With DFT-LDA, we obtain for TaSn3S4Se4 (P2/m) an average DOS within approximately ±0.4 eV of the Fermi level of 0.184 states/eV per atom.
Calculations on a vanadium-for-molybdenum substitution (site 1 of 3) in Mo3SnS7Te (P3m1) (1/9 substitution) with rVV10 yield an average DOS within approximately ±0.4 eV of the Fermi level of 0.186 states/eV per atom.
Calculations on Nb4NiPdS8 (P-1) with PET-OMat-S (machine-learned potential) yield a bulk modulus B of 94 GPa.
Calculations on a chromium-for-nickel substitution (Cr_{Ni}) in inverse spinel NiFe2O4 (Imma) (1/4 substitution) with r2SCAN+rVV10 yield a ΔE_sub of -2.95 eV.
Calculations on Ba2Ga3Al4Ge (P-4m2) with HSE06 hybrid DFT yield an average DOS within approximately ±0.4 eV of the Fermi level of 0.218 states/eV per atom.
Calculations on the (100) surface plane of BaPdCuSb2 (P4/nmm) (d_slab = 9.3 Å) with HSE06 hybrid DFT yield a calculated E_g of 0.00 eV.
With r2SCAN meta-GGA, we obtain for the (10-10) surface plane of Ca2CuAl3 (P63/mmc) (d_slab = 14.5 Å) a calculated E_g of 0.00 eV.
Calculations on the (110) surface plane of TaRuO4 (I41md) (d_slab = 4.8 Å) with PBEsol+DMFT yield a largest long-lived d-shell local moment in the paramagnetic state of 0.850 μ_B and a maximum instantaneous local moment of a d shell of 1.437 μ_B.
Calculations on Pd3Au4AgSn8 (P-3m1) with HSE06 hybrid DFT yield an average DOS within approximately ±0.4 eV of the Fermi level of 0.296 states/eV per atom.
Calculations on W3GeSi5 (I4mm) with PET-MAD-S 1.6 (machine-learned potential) yield a cell volume per atom of 13.6 Å3/atom.
With r2SCAN+D3(BJ), we obtain for the (100) surface plane of CdBiS2Cl (C2/m) (d_slab = 12.7 Å) a surface energy per unit area of 0.57 J/m2.
Calculations on Ti substituting for W in tetragonal WO3 (P4/ncc) (1 in 8) with DFT (PBEsol) (remark: doubtful) yield a ΔE_sub of 1.59 eV.
Calculations on the (100) surface plane of YRu2CP (Cmcm) (d_slab = 5.6 Å) with HSE03 yield a calculated E_g of 0.00 eV.
With r2SCAN meta-GGA, we obtain for a neutral missing platinum atom (V_{Pt}) (4-fold site) in Sr2IrPt3Al4 (P-4m2) (30-atom supercell) an average DOS within approximately ±0.4 eV of the Fermi level of 0.435 states/eV per atom.
With HSE06 hybrid DFT, we obtain for Na2MgZrSe4 (P2/m) a cell volume per atom of 23.0 Å3/atom.
With DFT (PBEsol), we obtain for the (010) surface of CoGa2Al6 (Immm) (11.9 Å film) a surface energy per unit area of 1.30 J/m2.